DFT results

| compound | system | method | remark | barrier out of a deeper well on the path [meV per 5-atom cell] |
|---|---|---|---|---|
| α-In2Se3-structured In2S3 single layer | at -1% biaxial strain, uniform polarization reversal at fixed lattice | r2SCAN | not checked against measurements; rough | 40 |